Computed values

crystal  case  functional  remark  result
clean tungsten (110) surface  reaction [C6H13S]* + MoCl5 → Cl* + [C6H13S]MoCl4 at a full inhibitor layer of hexanethiol (bound by HexSH → C6H13S* + ½ H2; 6.1 per nm²), less one molecule per cell,, supercell area of 1.48 nm²  rev-vdW-DF2//r2SCAN+rVV10  not checked against measurements; from a constrained structure, not a true saddle; the reference layer relaxed to a lower form; the top may be a constrained point on the way into the layer  E$_{TS}$ − E(separated reactants) -0.04 eV
bare TiN(100) slab  reaction [C6H5N]H* + Mo(NtBu)2(NMe2)2 → [C6H5N]Mo(NtBu)2(NMe2)* + HNMe2 (Mo(NtBu)2(NMe2)2 = bis(tert-butylimido)bis(dimethylamido)molybdenum) at a full inhibitor layer of aniline (bound by aniline → C6H6N* + ½ H2; 4.5 per nm²), less one molecule per cell,, supercell area of 1.78 nm²  optB88-vdW//r2SCAN+rVV10  not checked against measurements; an unconfirmed saddle  E$_{TS}$ − E(separated reactants) 0.53 eV; E$_{TS}$ − E$_{IS}$, with the adsorbed state as initial state (IS) 1.55 eV
silicon (amorphous, hydrogenated, 10 at.% H, cell formula H$_{12}$Si$_{108}$)  reaction Si-Si + NH3 → Si-NH2 + H-Si of one molecule with one Si-Si bond, at one 2.45 Å bond picked for a low product, with the attacked Si bonded to 1 H and 3 Si, and the leaving Si to 4 Si at angles of 109°, 119° and 122° to the bond  rev-vdW-DF2 on r2SCAN+rVV10 geometries  barely checked against measurements; a learned potential made the glass; some cells of the glass have a lower form; probably about 0.2 eV too low, to judge by coupled cluster on molecules; the highest of 2 saddles; the energy may include a settling of the glass  TS energy (relative to the isolated molecule and bare glass) 0.44 eV
hydroxylated m-ZrO$_{2}$($\bar{1}$11) with 4.5 bridging OH/nm²  reaction O-H* + MoCl5 → O-MoCl4* + HCl, supercell area of 1.33 nm²  rev-vdW-DF2//r2SCAN+rVV10  r2SCAN+rVV10 missed its lab check on barriers; a lower path may exist  E$_{TS}$ − E(separated reactants) -1.70 eV
hydrogenated amorphous silicon carbide (SiC:H) with 42% H (modelled as Si40C44H60)  reaction Si-H + NH3 → Si-NH2 + H2 of one molecule with one Si-H bond, at one 1.49 Å bond picked for a low transition state, with the attacked Si bonded to 1 H and 3 C, and the leaving H to 1 Si  rev-vdW-DF2 on r2SCAN+rVV10 geometries  barely checked against measurements; the glass is a bond-switching model; probably about 0.2 eV too low, to judge by coupled cluster on molecules; the highest of 2 saddles  TS energy (relative to the isolated molecule and bare glass) 1.07 eV; barrier to reaction from the molecule's energetically most favourable state beside the bond 1.38 eV
amorphous Al$_{2}$O$_{3}$ with 7.2×10¹⁴ OH/cm²  reaction O-H* + GaMe3 → O-GaMe2* + CH4 (GaMe3 = trimethylgallium) at a full inhibitor layer of (dimethylamino)trimethylsilane (bound by SiMe3(NMe2) + H* → SiC3H9* + C2H7N; 2.7 per nm²), supercell area of 1.11 nm²  ωB97M-V//r2SCAN+rVV10  not checked against measurements; one patch of a glass that a learned potential made; the slab has a lower form  E$_{TS}$ − E(separated reactants) 0.38 eV; E$_{TS}$ − E$_{IS}$, with the adsorbed state as initial state (IS) 1.02 eV; shift of the transition-state energy by the inhibitor, inhibited less uninhibited surface, each at its best site 1.11 eV; reaction energy before product desorption, relative to the separated reactants -1.58 eV; overall reaction energy, separated reactants to separated products -1.39 eV
bare Ru(0001)  reaction Ru(EtCp)(dmpd) → C14H19Ru* + H* (by C-H scission; Ru(EtCp)(dmpd) = (2,4-dimethylpentadienyl)(ethylcyclopentadienyl)ruthenium) at a full inhibitor layer of trimethoxy(propyl)silane (bound by Si(nPr)(OMe)3 → SiC6H15O3* + ½ H2; 1.9 per nm²), less one molecule per cell,, 1.57 nm² cell  rev-vdW-DF2//r2SCAN+rVV10  not checked against measurements  E$_{TS}$ − E(separated reactants) -0.69 eV; E$_{TS}$ − E$_{IS}$, with the adsorbed state as initial state (IS) 0.24 eV; shift of the transition-state energy by the inhibitor, inhibited less uninhibited surface, each at its best site 0.47 eV; reaction energy before product desorption, relative to the separated reactants -1.31 eV
amorphous SiO$_{2}$ with 4.1×10¹⁴ OH/cm²  reaction O-H* + Mo(NMe2)4 → O-Mo(NMe2)3* + HNMe2 (Mo(NMe2)4 = tetrakis(dimethylamido)molybdenum) at a full inhibitor layer of (dimethylamino)trimethylsilane (bound by SiMe3(NMe2) + H* → SiC3H9* + C2H7N; 2.8 per nm²), less one molecule per cell,, supercell area of 1.45 nm²  optB88-vdW//r2SCAN+rVV10  not checked against measurements; from a constrained structure, not a true saddle; its electronic state is in doubt; one patch of a glass that a learned potential made; the slab has a lower form  E$_{TS}$ − E(separated reactants) 0.02 eV; E$_{TS}$ − E$_{IS}$, with the adsorbed state as initial state (IS) 0.98 eV